BH adsorbed on Ru(10-11), surface cell area 0.93 nm² by r2SCAN+rVV10//rev-vdW-DF2 -> mean reaction energy per adsorbate for forming the adlayer from BH₃(g) and H₂(g), at 17.3 nm⁻² -2.04 eV, mean reaction energy per adsorbate for forming the adlayer from BH₃(g) and H₂(g), at 22.7 nm⁻² -1.74 eV, mean reaction energy per adsorbate for forming the adlayer from BH₃(g) and H₂(g), at 23.8 nm⁻² -1.68 eV
gas-phase dissociation ZnMe(OH)⁻ → ZnMe⁻ + OH by ωB97M-V//ωB97X-D3(BJ) (remark: not checked against measurements; more diffuse functions might bind the anion more; the ion is at best metastable) -> ΔE of dissociation at 0 K 3.29 eV
a-InGaZnO₄ (cooling rate 3 K/ps), Ga atom (neighbours O at 1.84, 1.84 and 2.02 Å; nearest metal Zn at 2.78 Å; 2.04 Å from the defect) with the most spin in its sphere at an O vacancy (charge +1; the missing O was bonded to 1 In, 1 Ga and 2 Zn; nearest metals Zn at 1.9 Å, Ga at 2.0 Å, In at 2.5 Å, Zn at 2.9 Å and Ga at 3.7 Å) by HSE06 on r2SCAN geometries (remark: a learned potential made the glass; this form is never the stable one in HSE06) -> s-like net spin within the atom's PAW radius 0.164 electrons, p spin population ρ_p inside the atom's PAW sphere 0.126 electrons, d-orbital spin population in the atom's PAW sphere 0.005 electrons
cubic nickel monoaluminide (Pm-3m, cubic), Zr diffusion by exchange with a vacancy, occupying the Al lattice site, associated with a missing Al atom by optB86b-vdW on r2SCAN geometries (remark: not checked against measurements) -> solute–vacancy binding energy (positive = attractive) 0.51 eV
wurtzite GaN co-doped with Li (12.5% of cation sites) and Ta (12.5% of cation sites), no applied stress, one SQS realization with cell contents Ga₃₆Li₆Ta₆N₄₈ by r2SCAN+rVV10 -> average effective coordination number of N 3.8, mean interatomic distance from N to its bonded neighbors 1.955 Å
hydroxylated monoclinic HfO2(-111), with 2.3 terminal OH and 2.3 bridging OH per nm², band of the skeletal bend at Hf bonded to five O (mixed with the Hf-O stretch of O bonded to C and two Hf; the lower in wavenumber of 2 such; 2 modes per cell) at the reacting site after the step O-H* + Hf(OMe)4 → O-Hf(OMe)3* + MeOH, 1.3 nm² cell by r2SCAN+rVV10 (remark: such values missed their lab check in r2SCAN+rVV10; the product may have lower forms; less sure, as it couples to atoms that were held) -> position of the band's lowest-lying mode in the harmonic approximation 326 cm-1, highest harmonic normal-mode frequency within the band 345 cm-1, harmonic infrared absorption frequency for surface-normal polarisation 334 cm-1
CoCp(CO) adsorbed on Co(0001) by r2SCAN+rVV10//rev-vdW-DF2 (remark: the same calculation in rev-vdW-DF2 missed its lab check) -> formation energy ΔE_f with respect to solid cobalt and gaseous CH₄, H₂O and H₂ 6.99 eV
gas-phase dissociative ionization e⁻ + Zr(CH2tBu)Cl3 → ZrCl3⁺ + CH2tBu + 2 e⁻ by PBE0-D3(BJ)//ωB97X-D3(BJ) (remark: not checked against measurements) -> thermodynamic threshold energy at 0 K 10.65 eV
intermediate in the aqueous oxidation of the Si-H bond of SiHF2-H by peracetic acid, 3 further explicit waters, etchant at 1 mol/L, multistep oxidation; at this point: adduct by B3LYP-D4/C-PCM -> d(Si–H) for the bond to the leaving group 1.482 Å, Si-O bond length (entering group) 1.873 Å, new bond–leaving group bond angle 81 degrees
hydroxylated w-ZnO(0001) with 5.6 bridging OH nm⁻², reaction BuSH → SBu* + H* (by S-H scission; BuSH = butanethiol), 1.08 nm² supercell by r2SCAN+rVV10 (remark: other bonds change too; the polar slab has an unscreened field) -> length of the new H-O bond in the product 0.99 Å, length of the new S-Zn bond in the product 2.29 Å
antipolar orthorhombic Pbca ZrO₂ with a gadolinium cation fraction of 6.25% and a compensating oxygen-vacancy concentration of 1.56% of O sites, +3% biaxial strain relative to the polar phase's (001) plane, lowest-energy orientation for this phase, one Zr₃₀Gd₂O₆₃ SQS cell by r2SCAN+rVV10 -> average effective coordination number of Gd 6.4, mean interatomic distance from Gd to its bonded neighbors 2.314 Å, average effective coordination number of Zr 6.6, mean interatomic distance from Zr to its bonded neighbors 2.165 Å, average effective coordination number of O 3.4, mean interatomic distance from O to its bonded neighbors 2.168 Å
[Ge(C₆H₄O₂)(OH)₃]⁻ + H₂O = [Ge(C₆H₄O₂)(OH)₄]²⁻ + H⁺ (aqueous), ligand, in any protonation state: catecholate by ωB97M-V/SMD//B3LYP-D4 with no outer waters and a literature proton hydration energy (remark: this method missed its lab check; the method's mean absolute error on like measurements is 4.1 log units) -> acidity constant pK_a at 25 °C 14.4, ΔG° of reaction at 25 °C 82.1 kJ/mol